Computed values

With r²SCAN, we obtain for Au1 La4 Li1 O8 (space group Cmmm) an elastic constant (C11) of 271 GPa, an elastic constant (C12) of 62.4 GPa, an elastic constant (C13) of 62.4 GPa, an elastic constant (C22) of 209 GPa, an elastic constant (C23) of 62.6 GPa and an elastic constant (C33) of 270 GPa.

With r2SCAN+rVV10, we obtain for Bi3 Br7 S1 (space group P3m1) a formation energy of -0.76 eV per atom.

Calculations on ZnIn3Ga3Ge2 (space group P-62m) with r²SCAN yield an absorption of a small sphere in water (400 to 700 nm) of 4.5 μm²/μm³ and an absorption of a small sphere in water (700 to 1350 nm) of 1.6 μm²/μm³.

Calculations on Co2 Ni1 (space group Immm) with r²SCAN yield an interband ε2 (3 eV) of 16 and an interband ε2 (5 eV) of 4.0.

With r²SCAN, we obtain for Ni1 Pb3 Tm5 (space group P63/mcm) a mean Bader basin volume (Tm) of 18.0 Å³, a mean Bader basin volume (Ni) of 22.8 Å³ and a mean Bader basin volume (Pb) of 39.0 Å³.

With r²SCAN, we obtain for Au4 Sc5 Sn1 (space group P4/mmm) a field gradient Vzz (Sn) of -15.5 ×10²¹ V/m² and a field gradient's asymmetry (Sn) of 0.00.

With r2SCAN+rVV10, we obtain for As1 Sb3 Te3 (space group R-3m) a states at the Fermi level of 0.044 per eV per atom.

With r2SCAN+U, we obtain for MgTi11O20 (space group Cm) a volume of 11.8 Å³ per atom.